First-principles data

Formula  System  Method  Remark  Core-level Ti 2p3/2 binding energy (from the vacuum level of the adsorbate-free surface, calibrated to one measured line) [eV]
hydroxylated m-HfO₂(-111) slab with 2.3 singly coordinated and 2.3 bridge-bonded OH groups per nm² of surface  Ti atom (bonded to 4 Cl, and to O of the surface) of intact adsorbed TiCl4, coverage 0.76 × 10¹⁴ cm⁻²  PBEsol ΔSCF on r²SCAN+rVV10 geometries  its lab check passed, but had no case like this; its calibration, in a metal, may not carry over; a bond of the surface opens; less sure, as electrons probably drifted into a level that the hole pulls down; less sure for a transition metal in a compound  462.61